crystal  space group  system  method  remark  result
fully strained (unrelaxed in-plane) epitaxial Co layer on Zn(0001)  -  3 ML  r²SCAN+rVV10  -  electronic work function (EWF) 4.85 eV; minimum first-layer–substrate Zn distance 2.57 Å; Bader charge per atom in the first layer -0.02 e; unsigned Hirshfeld spin moment per atom in the outermost layer 1.91 Bohr magnetons; εd − EF (top layer) -1.73 eV
silicon  Fd-3m, No. 227  interstitial tungsten atom at a 30° Shockley partial dislocation, Burgers vector 1/6⟨112⟩, line along ⟨110⟩, glide plane (111), core structure: glide set, with its core atoms paired along the line, one defect per 15.4 Å of line  HSE06 on r²SCAN geometries  not checked against measurements  most stable charge state at the dislocation core with the Fermi level at mid-gap 0.00 e; lowest-formation-energy charge state in the bulk crystal, EF at midgap 0.00 e; +1/0 charge-state transition energy at the dislocation core, referenced to the bulk valence band edge 0.42 eV; (+1/0) transition level above the bulk valence band maximum for the defect in bulk material 0.37 eV
CaTiO3 (perovskite, 8 f.u. cell, 2 Y in place of Ca, 2 Al in place of Ti)  -  P1, one SQS, σij = 0  HSE06 on r²SCAN+rVV10 geometries  not checked against measurements  theoretical energy band gap 4.0 eV
amorphous InGaZnO_x (In/Ga/Zn molar ratio 5/1/6)  -  O atom (bonded to 1 In, 1 Ga and 2 Zn; 3.43 Å from the defect) at interstitial H (charge +1; as a hydroxyl; nearest metals Zn at 2.3 Å, In at 2.4 Å, In at 2.5 Å, Zn at 2.6 Å and In at 3.0 Å)  r²SCAN  not checked against measurements; a learned potential made the glass; without the cell's charged background, about 0.2 eV higher per unit of positive charge; with the core hole its sign may differ  initial-state O 1s core-level shift (CLS) from the mean O binding energy in the defect-free film 0.21 eV; ΔEB(O 1s, initial state) with respect to the same site in the defect-free cell 0.15 eV
the gas-phase ligand exchange Al(CH3)3 + Si2H6 → AlH(CH3)2 + CH3SiH2SiH3  -  -  CCSD(T)//ωB97X-D3(BJ)  not checked against measurements  enthalpy of the singlet transition state relative to the separated reactants at 298 K 90.5 kJ/mol
sapphire (aluminium oxide)  -  hydrogen interstitial, charge +1, atom: Al with 6 O at 1.77 to 2.18 Å, 2.0 Å from the defect  HSE06 ΔSCF on r²SCAN geometries  such values missed their lab check, which had only other elements  binding-energy shift of the Al 2p photoemission peak from its position in the defect-free material 0.71 eV
nitrogen interstitial in the subsurface region of W(110)  -  least strongly bound atom of the N adlayer (5.3 nm⁻², 3 per cell), lowest-energy site at a depth of 2.15 to 4.3 Å, other adatoms remaining on the surface  RPBE on rescaled rev-vdW-DF2 geometries  the same calculation in rev-vdW-DF2 missed its lab check on pure metals  energy relative to adsorbed N 2.90 eV
gas-phase reaction GeMe2(OH)2 → GeMe(OH)2 + Me  -  -  PBE0-D3(BJ)  -  Ge-C internuclear distance to the outgoing ligand in the undissociated reactant 1.929 Å; total bond order to the leaving ligand (Wiberg-Mayer analysis) 0.88; relaxed force constant (1/compliance constant) of the scissile bond 275 N/m; q_Bader(LG), reactant (LG = leaving group) -0.36 e; electronic bond dissociation energy without fragment relaxation 382 kJ/mol
metallic rhodium  Fm-3m, No. 225  loosely packed step along the [11-2] direction on the (111) facet, vicinal model: unreconstructed (132), single-height steps, terrace width = 5.3 Å  GGA-PBEsol  the same calculation in r2SCAN+rVV10 missed its lab check  ledge formation energy per edge repeat unit 1121 meV; formation energy per unit length of step edge 242.4 meV/Å
RhAl  Pm-3m  Al vacancy  r²SCAN  this method missed its lab check on diffusion in compounds  migration energy barrier 2.20 eV; activation energy for diffusion (formation + migration), stoichiometric crystal at 300 °C 3.05 eV
amorphous form of InGaZnO4  -  H atom (neighbours Ga at 1.54 Å (which has 3 O); nearest O at 2.60 and 2.72 Å; H at 2.24 Å) at an O vacancy holding two H (charge 0; as two H on metals; the missing O was bonded to 2 In and 1 Ga; nearest metals In at 2.0 Å, Ga at 2.0 Å, In at 2.9 Å, Ga at 3.6 Å and Ga at 3.9 Å)  HSE06 on r²SCAN geometries  such values missed their lab check, which had only other elements; a learned potential made the glass; includes a lasting rearrangement of the glass  ²H NMR quadrupolar coupling parameter C_Q 0.082 MHz; asymmetry parameter of the nuclear quadrupole interaction 0.11
RuHCl(CO)3* → RuCl(CO)3* + H* on Ru(0001)  -  -  harmonic transition-state theory on optB88-vdW//rev-vdW-DF2  the same calculation in rev-vdW-DF2 missed its lab check on barriers; a ligand is bound by another atom than usual  log10 kf(200 °C) in s⁻¹ 11.4; log10 kf(300 °C) in s⁻¹ 11.9; log10 kf(400 °C) in s⁻¹ 12.3
short-circuited metal-ferroelectric-metal capacitor of P4mm PbZr0.5Ti0.5O3(001) with SrO-terminated SrRuO3(001) as the metal  -  17 cation planes thick, ending in (Zr,Ti)O2, ordered alloy, cubic perovskite SrRuO3 strained to fit the film, abrupt single-domain model  PBEsol on r²SCAN+rVV10 geometries  the same calculation in r2SCAN+rVV10 missed its lab check; sensitive to spin; a band edge is near the Fermi level in r2SCAN+rVV10, so carriers may spill into the film; includes any change in the interface's bonding  n-type SBH difference between polarization states (away from minus toward the electrode) 1.82 eV
Si-decorated Σ9 [1-10] (221) symmetrical tilt GB in CsCl-type RuAl (Si on Al sites)  -  GB solute coverage = 3.75 atoms nm⁻²  r²SCAN  -  d_min(Si-Ru) 2.26 Å; d_min(Si-Al) 2.74 Å; QTAIM (Bader) atomic charge of the Si solute 0.71 e; GB expansion along the plane normal, referenced to the clean GB -0.04 Å
quartz (silicon dioxide)  P3221, No. 154  defect pair of a hydrogen interstitial and silicon-site boron, charge -1, spin 1/2, about C1 symmetry, nucleus: B with 4 O at 1.46 to 1.47 Å, part of the defect, 2.69 Å from the atom with the most spin  r²SCAN on HSE06 geometries  this charge is never the stable one  boron-11 quadrupole coupling constant (QCC) 0.15 MHz; Voronoi spin population of the atom 0.000 electrons
vacant O site near the amorphous SiO2/monolayer MoS2 interface  -  z = 2.7 Å into a-SiO2 (z = 0 at interface 1), bonding neighbors: 2 Si  TASK  one site in one model; one charge is only metastable; the same calculation in HSE06 missed its lab check  ε(+1/0) − E_VBM (monolayer MoS2) -0.47 eV
amorphous Si3N4 with 4.3 NH2 and 4.3 NH per 100 Å² of surface  -  reaction phenol → OPh* + H* (by O-H scission, opening one of the surface's Si-N bonds), simulation cell cross-section 1.16 nm²  optB88-vdW//r²SCAN+rVV10  r2SCAN+rVV10 missed its lab check on barriers; its edge-sharing tetrahedra may be unusually reactive; one patch of a glass that a learned potential made; the slab has a lower form  Ea from the adsorbed state 1.19 eV; apparent barrier (transition state vs. separated reactants) 0.02 eV
clean bixbyite In2O3(111) surface  -  C atom (in C2H3O2; bonded to 3 H and C) of reacted acetic acid (split into C2H3O2 (on In) and H (on O)), at a coverage of 0.56/nm²  r²SCAN ΔSCF on r²SCAN+rVV10 geometries  other products may be lower  C 1s BE (vs. E_vac of the adsorbate-free surface, one-point calibration to experiment) 290.74 eV
Be on B's site in free-standing monolayer h-BN  -  -  HSE  such sites, shapes and spins missed their lab check  net magnetic moment from spin at q = +1 2 Bohr magnetons; d(Be–N) to the nearest neighbour at q = +1 1.56 Å; q_Bader(Be), charge state +1 1.69 e; net magnetic moment from spin at q = 0 1 Bohr magnetons; d(Be–N) to the nearest neighbour at q = 0 1.54 Å; q_Bader(Be), charge state 0 1.70 e
one nitrogen atom on suspended defect-free graphene  -  at the transition state for permeation  rev-vdW-DF2 on r²SCAN+rVV10 geometries  bonds of the sheet break open; the spin state depends on the k-mesh  magnetic moment from the integrated net spin density 0.70 Bohr magnetons
decomposition of adsorbed SiHCH2CHCH2 to adsorbed CH2CHCH2 and adsorbed SiH on Ni/Si-terminated NiSi(111)  -  -  optB88-vdW//rev-vdW-DF2  the same calculation in rev-vdW-DF2 missed its lab check; the surface itself rearranges  ETS − EIS, with the adsorbed reactant as initial state 0.88 eV
copper  Fm-3m, No. 225  Se substituting for Cu at the unstable stacking fault for 1/2[1-10] slip on (110)  r²SCAN  not checked against measurements  ΔE_seg (site adjacent to the fault plane, nearest position, negative = segregation favored) -0.552 eV
the reaction SiF3I* → SiF2I* + F* on Si-terminated tetragonal WSi2(112)  -  -  optB88-vdW//rev-vdW-DF2  the same calculation in rev-vdW-DF2 missed its lab check  ETS − EIS, with the adsorbed reactant as initial state 0.91 eV; apparent activation barrier, referenced to the gas-phase reactant 0.44 eV
gaseous Se(OH)(OMe)  -  name: hydroxo(methoxo)selenium  CCSD(T)//ωB97X-D3(BJ)  not checked against measurements  vertical IE 8.94 eV; adiabatic IP 8.51 eV; electron affinity (adiabatic) 0.67 eV; vertical photodetachment energy of the anion 2.59 eV
cubic In2O3 (space group Ia-3) in which W replaces 3.12% of the In atoms (9.5×10²⁰ cm⁻³)  -  periodic array of neutral dopants, site beside 6 O, at the undoped r2SCAN lattice, site symmetry 2  r²SCAN  not checked against measurements; another form is close in energy, and other methods may prefer it  average first-shell distance around tungsten 2.059 Å; shortest nearest-neighbour bond length at the tungsten atom 2.012 Å; largest distance from W to a nearest neighbor 2.149 Å; W off-center displacement 0.02 Å; supercell magnetic moment per dopant atom 1.88 Bohr magnetons; mean NN distance dNN of the replaced atom (undoped host) 2.189 Å
SiI2OCH3 adsorbed on Si-terminated ZrSi2(021) (axes c < a < b)  -  -  optB88-vdW//rev-vdW-DF2  the same calculation in rev-vdW-DF2 missed its lab check  formation energy relative to CH4(g), H2O(g), SiH4(g), HI(g) and H2(g) -2.92 eV
single gas-phase pair of neutral Si and Br atoms  -  most stable electronic state found within the spin-unrestricted approach  scalar-relativistic r²SCAN  -  number of spin-up minus spin-down electrons with the atoms 0.5 Å apart 3; number of spin-up minus spin-down electrons with the atoms 0.6 Å apart 3; number of spin-up minus spin-down electrons with the atoms 0.7 Å apart 1; number of spin-up minus spin-down electrons with the atoms 0.8 Å apart 1; number of spin-up minus spin-down electrons with the atoms 0.9 Å apart 1; number of spin-up minus spin-down electrons with the atoms 1 Å apart 1
gas-phase reaction Cu(hfac)(PH3) → Cu(hfac) + PH3  -  hfac: hexafluoroacetylacetonato  ωB97M-V//PBE0-D3(BJ)  this method missed its lab check  bond dissociation energy at 298 K (as an enthalpy) 140.1 kJ/mol; reaction Gibbs free energy at 298 K and 1 bar 104 kJ/mol; reaction Gibbs free energy at 500 K and 1 bar 77 kJ/mol; reaction Gibbs free energy at 700 K and 1 bar 50 kJ/mol
gaseous (CH3)3COC(O)CH2  -  -  ωB97M-V//ωB97X-D3(BJ)  not checked against measurements  adiabatic ionization energy (rearranged cation) 7.81 eV
the aqueous reaction HF + Si(OH)3(OSiF3) → SiF3(OH) + SiF(OH)3  -  undissociated molecules at 1 mol/L in pure water, no explicit solvent  ωB97M-V/SMD//B3LYP-D4  checked against only a few measurements; the continuum hydrates HF too weakly  Gibbs free energy change for the reaction at 25 °C -34.9 kJ/mol; Eel(products) − Eel(reactants) -23.5 kJ/mol
(001)-oriented anatase TiO2/SiO2 superlattice  -  3 and 1 cation planes in turn, stress-free, space group C2, the ideal anatase cell's axes a ≤ b  PBEsol on r²SCAN+rVV10 geometries  this method missed its lab check  ε∞,aa 5.80; ε∞ along b 5.80; high-frequency dielectric constant along c 5.61
the reaction MoOCl4* + H* → MoOCl3* + HCl* on Si-terminated Mo5Si3(110)  -  -  harmonic transition-state theory on optB88-vdW//rev-vdW-DF2  the same calculation in rev-vdW-DF2 missed its lab check on barriers; a bond is so stretched that an adsorbate may be little more than its pieces  log₁₀(k_−1/s⁻¹), reverse step, per site with θ = 1 for each reacting adsorbate, T = 300 °C -0.1